{"compound": "the reaction MoO2Br* → MoOBr* + O* on Mo(321)", "method": "harmonic transition-state theory on rev-vdW-DF2", "remark": "this method missed its lab check on barriers; no saddle was found on the path", "200 °C forward rate constant, log10(k/s⁻¹)": 7.5, "300 °C forward rate constant, log10(k/s⁻¹)": 8.6, "400 °C forward rate constant, log10(k/s⁻¹)": 9.4, "log10 of the reverse rate constant in s⁻¹ at 300 °C, per site at unit coverages": 5.1}
{"compound": "decomposition of adsorbed Ru(CO)2 to adsorbed Ru(CO) and CO over the ruthenium (0001) surface with 7.9 preadsorbed CO per square nanometer", "system": "supercell area of 1.02 nm²", "method": "harmonic transition-state theory on r2SCAN+rVV10//rev-vdW-DF2", "remark": "the same calculation in rev-vdW-DF2 missed its lab check on clean surfaces' barriers; an adsorbed state may be short-lived; the barrier may be too high, as the path starts above the reactants' lowest state", "200 °C forward rate constant, log10(k/s⁻¹)": 3.1, "300 °C forward rate constant, log10(k/s⁻¹)": 4.8, "400 °C forward rate constant, log10(k/s⁻¹)": 6.0, "log10 of the reverse rate constant in s⁻¹ at 300 °C, per site at unit coverages": 6.4}